Computed values

Within r2SCAN ΔSCF, an In atom (neighbours O at 2.06, 2.13, 2.20 and 2.21 Å; H at 1.77 Å; nearest metal Zn at 3.24 Å; 1.77 Å from the defect) at an O vacancy holding two H (charge +2; as one H on metal and a hydroxyl; the missing O was bonded to 4 In; nearest metals In at 2.1 Å, In at 2.3 Å, In at 2.3 Å, In at 2.7 Å and Zn at 3.7 Å) in amorphous In-Zn oxide (In:Zn = 2:1) (remark: not checked against measurements; a learned potential made the glass; without the cell's charged background, about 0.2 eV higher per unit of positive charge) is found to have an In 3d XPS binding energy shift vs. the mean over In atoms in the defect-free film of 0.17 eV. A potassium dopant on a titanium site in titanium diboride (P6/mmm, hexagonal) was studied in RPBE on r2SCAN geometries (remark: not checked against measurements; may not be converged with the cell's size), where its K impurity formation energy, referenced to bulk K and bulk Ti equals 9.47 eV. Within HSE06 on r2SCAN geometries, an O atom (bonded to 4 Zn at 1.92 to 2.12 Å) in amorphous In-Zn oxide (In:Zn = 1:5) (defect-free, quenched sample 6) (remark: such values missed their lab check; a learned potential made the glass; the sign means little, as η is near 1) is found to have a C_Q(¹⁷O) of -2.11 MHz. a parallel bilayer of WSi2N4 with its upper layer shifted 5/12 of the cell's long diagonal from AbBcBbA AbBcBbA stacking (at -2% biaxial strain, sites lettered from the bottom, anions in capitals, AbBcBbA BcCaCcB is at 1/3) was studied in r2SCAN+rVV10 (remark: not checked against measurements), where its energy referenced to the AbBcBbA BcCaCcB stacking configuration equals 6.06 meV per unit cell, its spacing of the atomic planes bounding the van der Waals gap equals 3.034 Å and its potential step (top vacuum minus bottom vacuum) equals 70.7 mV. Within harmonic transition-state theory on r2SCAN+rVV10//rev-vdW-DF2, the reaction CoH(PF3)4* → CoH(PF3)3* + PF3* on Co/Si-terminated CoSi(100) precovered with 5.1 CH3 per nm² (1.56 nm² cell) (remark: the same calculation in rev-vdW-DF2 missed its lab check on clean surfaces' barriers; only an estimate, as no saddle converged; the slab's lower magnetic state isn't used; may be too fast, as any rise to the separated fragments isn't counted) is found to have a decadic logarithm of the reactive sticking coefficient at 300 °C in the absence of blocking by the layer of -15.7. the reaction of the Ta2O5 model cluster TaO(OH)2-OTaO(OH)2 with HF2⁻ and NH4⁺ in water that breaks the Ta–O bond (3 further explicit waters, etchant at 1 mol/L, its parts already together, a path on which the metal first binds the new group) was studied in ωB97M-V/C-PCM//B3LYP-D4 (remark: this method missed its lab check; the change with temperature is unreliable; rough, as its top isn't a saddle; the metal has fewer neighbors than in many solids, so may react far more easily than its film; the metal may hold too few waters; ωB97M-V's barriers on metals are below measured ones; forms with a further bridge, which can be much lower, were left out), where its base-10 logarithm of the per-bond Eyring rate in s⁻¹ at 80 °C and a pre-associated etchant concentration of 1 mol L⁻¹ equals 1.7. Within r²SCAN, an O atom (bonded to 4 In at 2.08 to 2.35 Å) in amorphous In-Zn-O with In:Zn = 1:2 (defect-free, quenched sample 5) (remark: such values missed their lab check; a learned potential made the glass) is found to have a C_Q(¹⁷O) of -2.27 MHz and a quadrupolar asymmetry parameter η_Q of 0.37. Zirconium diffusion via vacancies in RuTi (Pm-3m, no. 221) (starting from Zr on Ru's site and a vacancy of Ru, whose lowest pair has Zr moved to Ti's site) was studied in r²SCAN (remark: not checked against measurements; a structure wasn't relaxed in its final electronic state; an upper bound; activation energies built on it missed their lab check), where its migration energy for three-dimensional diffusion equals 4.71 eV. Within HSE06 ΔSCF on r2SCAN+rVV10 geometries, an S atom (in SH; bonded to H, and to In of the surface) of the adsorbed product of the step H2S → SH* + H* (H2S dissociates at a bond to H) on pristine InP(110) (coverage 0.68 per nm²) (remark: not checked against measurements; the product may have lower forms) is found to have a S 2p3/2 core-level shift with respect to S bound to 2 H atoms in gaseous H2S of -4.15 eV. Within DD-PBE0, H interstitial in 3:1:2 (In:Si:Zn) amorphous In-Si-Zn oxide (145-atom sample no. 3) (remark: a learned potential made the glass; not checked against measurements) is found to have a position of the (+1/-1) defect level below the bottom of the conduction band (energetically most favourable site for each charge, hydride centres only at -1) of -0.12 eV and a thermodynamic (+1/-1) level measured downwards from the conduction band minimum, with the site optimized separately for each charge state of 0.11 eV. The band of the wag of GeH2 bonded to Ge (mixed with the wag of H bonded to Ge and Si; the higher in wavenumber of 2 such; one mode per cell) at the reacting site after the step Ge2H6(g) → Ge2H5* + H* (at the two atoms of one dimer (bare Si and bare Ge)) on bare Si(001) slab with the (2×1) reconstruction (2.4 nm² cell) was studied in GGA-PBEsol (remark: the product may have lower forms), where its band position (harmonic approximation) equals 703 cm^-1. Ge (Fd-3m) doped with 0.781 at.% substitutional V (3.4×10²⁰ cm⁻³) (periodic array of neutral dopants, at the undoped r2SCAN lattice, no spin-orbit coupling, conduction band edge taken at L) was studied in r²SCAN (remark: not checked against measurements), where its M_tot per dopant equals 2.2 Bohr magnetons, its local magnetic moment of V equals 2.01 Bohr magnetons and its magnetic moment on the ligands of V equals -0.15 Bohr magnetons. a wurtzite Al0.67Sc0.33N(0001) film sandwiched between Ti-terminated TiN(111) electrodes under short-circuit conditions (8 cation planes thick, ordered alloy with zigzag chains of the rarer cation, rock-salt TiN strained to fit the film, abrupt single-domain model, polarized from bottom to top, with one N vacancy in the layer of cation plane 2 from the bottom, one per 55 Å², neutral cell, planes counted from the interface that the polarization points away from) was studied in r2SCAN+rVV10 (remark: not checked against measurements; the electrode is strained by up to 5.6%), where its PDOS of cation plane 1 at the Fermi level equals 0.069 per eV per cation, its PDOS of cation plane 2 at the Fermi level equals 0.030 per eV per cation, its PDOS of cation plane 3 at the Fermi level equals 0.0016 per eV per cation, its PDOS of cation plane 4 at the Fermi level equals 0.00019 per eV per cation, its PDOS of cation plane 5 at the Fermi level equals 0.00019 per eV per cation and its PDOS of cation plane 6 at the Fermi level equals 0.00088 per eV per cation. Mn-doped SiGe (F-43m, 3.7×10²⁰ cm⁻³, 1.56% of Ge sites substituted) (ordered alloy, periodic array of neutral dopants, at the undoped r2SCAN lattice, no spin-orbit coupling) was studied in LAK on r2SCAN geometries (remark: not checked against measurements; its carriers are neither clearly free nor bound; the valence band edge is ill-defined), where its computed band center of the majority-spin Mn d states within the gap relative to E_VBM equals 0.13 eV, its computed low-energy edge of the majority-spin manganese d level in the forbidden gap, referenced to the valence band top equals 0.05 eV, its computed upper edge of the majority-spin manganese d level in the band gap above the valence-band maximum equals 0.40 eV, its occupation of the in-gap Mn d level in the majority-spin channel equals 65 % and its manganese share of the majority-spin Mn d band in the band gap equals 29 %. The etch step CH3Cl(g) → CH3 (on 1 O) + Cl (on 1 Al), with the surface's O-Al and O-Al formed (CH3Cl breaking its C-Cl bond) on bare (0001) face of alpha-phase Al2O3 (1.37 nm² cell) was studied in transition-state theory on RPBE//r2SCAN+rVV10 (remark: not checked against measurements), where its log10 of the rate of passing over the activation barrier in s⁻¹ per available site, gas reactant at 1 Torr, 250 °C equals -8.2, its log10 of the rate of passing over the activation barrier in s⁻¹ per available site, gas reactant at 1 Torr, 600 °C equals -4.2, its log10 of the unimolecular rate constant in s⁻¹ at 25 °C, adsorbed state to transition state equals -9.1, its log10 of the unimolecular rate constant in s⁻¹ at 250 °C, adsorbed state to transition state equals -0.1 and its log10 of the unimolecular rate constant in s⁻¹ at 600 °C, adsorbed state to transition state equals 4.7. Within r²SCAN, Y on Hf's site next to interstitial Cu in monoclinic HfO2 (P21/c) (charge +2, atom: O with 1 Cu at 1.82 Å, 2 Hf at 2.18 to 2.19 Å and 1 Y at 2.33 Å, 1.8 Å from the defect) is found to have a ground-state partial charge on oxygen from Bader analysis of -1.17 e and a defect-induced change in the Bader charge on oxygen of 0.13 e. S_{O} in rock-salt MgO (charge +1, spin 1/2, about D2h symmetry, nucleus: Mg with 6 O at 2.07 to 2.18 Å, 4.73 Å from the atom with the most spin, mean of 4 alike) was studied in HSE (remark: the isotropic part lacks core polarization), where its smallest-magnitude principal value of the ²⁵Mg hyperfine tensor equals 0.42 MHz, its intermediate-magnitude principal value of the ²⁵Mg hyperfine tensor equals 0.86 MHz and its principal value of A(²⁵Mg) with the greatest magnitude equals 0.86 MHz. Within HISS, a substitutional H on an O site in amorphous indium antimony oxide (In/Sb = 5/1) (mean over sites) (remark: a learned potential made the glass; not checked against measurements) is found to have an energy of reaction per H for incorporation of H from H2 gas into the vacancy, q = 0 before and +1 after filling, E_F at CBM (negative = exothermic) of -0.13 eV and an energy of reaction per H for incorporation of H from H2 gas into the vacancy, q = +2 before and +1 after filling, E_F at CBM (negative = exothermic) of -0.30 eV. Within r²SCAN, N on O's site next to Ti on Zr's site in monoclinic ZrO2 (P21/c) (charge +3, at a 3-fold site of O, C1 symmetry, local vibrational mode: the only one) (remark: its lab check passed, but had no case like this) is found to have a harmonic ¹⁴N → ¹⁵N isotope shift for the defect N atom of -17.3 cm^-1. Within HSE, Pd_{Al} in Al7BN8 (Cm, no. 8) (an ordered alloy, on the 4b site with 4 N neighbours at a mean 1.90 Å) is found to have a most positive stable charge state of 3 e and a lowest stable charge state of -3 e. the reaction CH3O* → CH3* + O* on Mo/Si-terminated tetragonal MoSi2(110) was studied in RPBE//rev-vdW-DF2, where its activation barrier relative to the adsorbed reactant equals 1.42 eV. P_Si + H near the HfO2/Si(001) interface (0.4 Å into the Si from interface 1, the upper (001) face of Si against HfO2) was studied in TASK (remark: one site in one model; one charge is only metastable; the passivant doesn't stay bonded at the defect; includes a wider rearrangement of the stack; the same calculation in HSE06 missed its lab check), where its (+2/0) charge transition level above the Si VBM equals -0.17 eV, its (+1/0) charge transition level above the Si VBM equals -1.33 eV, its (0/-1) charge transition level above the Si VBM equals 2.41 eV and its (-1/-2) charge transition level above the Si VBM equals -1.48 eV. Within r2SCAN ΔSCF on r2SCAN+rVV10 geometries, a Sn atom (in C6H18N3Sn; bonded to 3 N) of reacted Sn(NMe2)4 (split into C6H18N3Sn (on Ge) and C2H6N (on Ge)) on adsorbate-free Ge(100) with buckled Ge-Ge dimers in a p(2×2) arrangement (coverage 0.78 per nm²) (remark: its lab check passed, but had no case like this; its calibration, in a metal, may not carry over; other products may be lower) is found to have a binding energy E_b of the tin 3d5/2 level with respect to the vacuum level of the surface without adsorbates (calibrated to one measured line) of 490.92 eV. A Zr atom (in C6H18N3Zr; bonded to 3 N, and to 3 O of the surface) of the adsorbed product of the step O-H* + Zr(NMe2)4 → O-Zr(NMe2)3* + HNMe2 on hydroxylated hexagonal La2O3(0001), with 10.0 OH per nm² (coverage 0.83 per nm²) was studied in r2SCAN ΔSCF on r2SCAN+rVV10 geometries (remark: its lab check passed, but had no case like this; one of several forms of this termination; the surface is metastable, as it has a lower form; its calibration, in a metal, may not carry over; the product may have lower forms; a little less sure, as it converged slowly; less sure for a transition metal in a compound), where its binding energy E_b of the zirconium 3d5/2 level with respect to the vacuum level of the surface without adsorbates (calibrated to one measured line) equals 183.95 eV. An O atom (bonded to 1 In and 2 Ga; 2.21 Å from the defect) at an O vacancy (charge +2; the missing O was bonded to 1 In and 2 Ga; nearest metals Ga at 1.9 Å, Ga at 2.3 Å, In at 2.5 Å, In at 3.0 Å and Ga at 3.2 Å) in amorphous phase of In-Ga-Zn-O with 2:3:1 cation stoichiometry was studied in r²SCAN (remark: such values missed their lab check; a learned potential made the glass), where its C_Q(¹⁷O) equals 5.54 MHz and its quadrupolar asymmetry parameter η_Q equals 0.62. Within r²SCAN, an O atom (bonded to 2 In and 1 Ga at 1.86 to 2.16 Å) in amorphous In-Ga-O with In:Ga = 1:1 (defect-free, quenched sample 8) (remark: such values missed their lab check; a learned potential made the glass) is found to have a C_Q(¹⁷O) of 4.54 MHz and a quadrupolar asymmetry parameter η_Q of 0.47. The H_{i}–Ti_{Al} pair in wurtzite AlN (charge -2, spin 1, about Cs symmetry) was studied in HSE, where its sum of Al atomic spin populations equals 0.16 electrons, its sum of H atomic spin populations equals 0.10 electrons, its sum of N atomic spin populations equals 0.23 electrons and its sum of Ti atomic spin populations equals 1.51 electrons. N_O with added H near the a-Al2O3/a-InGa3Zn2O8 interface (2.5 Å into the amorphous InGa3Zn2O8 from interface 1) was studied in HSE (remark: one site in one model), where its total spin magnetization in charge state 0 equals 0.00 Bohr magnetons. a shorted capacitor of wurtzite Al0.67Sc0.33N (0001) between Mo(110) electrodes (8 cation planes thick, ordered alloy with zigzag chains of the rarer cation, bcc Mo strained to fit the film, single domain, with Ti in place of the metal of the electrode's first plane at its top interface, polarized toward the top interface) was studied in HSE06 band edges on the r2SCAN+rVV10 line-up (remark: this method missed its lab check; an interface reacted), where its electron Schottky barrier height with polarization pointing away from the interface equals 1.40 eV, its n-type Schottky barrier with polarisation pointing towards the interface equals 1.20 eV, its E_F − E_V at the interface that the polarisation points away from equals 2.81 eV and its φ_Bp at the interface where P points from the film into the electrode equals 3.01 eV. Within HSE, an O vacancy with added F near the interface of SiO2 on relaxed Si0.5Ge0.5(001) (0.0 Å into the amorphous SiO2 from interface 1) (remark: one site in one model; its depth differs with its charge; not checked against measurements) is found to have a binding energy of F (positive for bound) referenced to the F interstitial 8.8 Å deep in Si0.5Ge0.5, E_F at the conduction-band minimum of Si0.5Ge0.5 of 1.03 eV. CH3O adsorbed on the Ru(10-15) surface precovered with 8.9 × 10^14 CO/cm² (1.35 nm² cell) was studied in optB88-vdW//rev-vdW-DF2 (remark: the same calculation in rev-vdW-DF2 missed its lab check on clean surfaces; the layer rearranges into a higher form than its reference, and a lower one may exist; the search may have missed a lower arrangement of the layer), where its formation energy referenced to gas-phase CH4, H2O and H2 equals 0.13 eV and its ΔE_ads relative to the clean surface (positive = weaker adsorption) equals 0.25 eV. Within ωB97M-V//ωB97X-D3(BJ), the reactant complex of the gas-phase protolysis Co(Me-amd)2 + HCOOH → Co(Me-amd)(HCOO) + HMe-amd (quartet; HMe-amd: N,N'-dimethylacetamidine, Me-amd: N,N'-dimethylacetamidinate) (remark: not checked against measurements) is found to have a ΔH_298 with respect to the isolated reactants of -45.4 kJ mol⁻¹.